- V₃Cu [Cmmm], at 5 GPa: hybrid DFT (HSE06) density of states within about 0.2 eV of the Fermi level 0.628 states/eV per atom, mean Fermi velocity 4.429 10⁵ m/s
- SrAu₂Si₂ [I4/mmm], on the lattice of SrCu2Si2: rSCAN density of states within about 0.2 eV of the Fermi level 0.240 states/eV per atom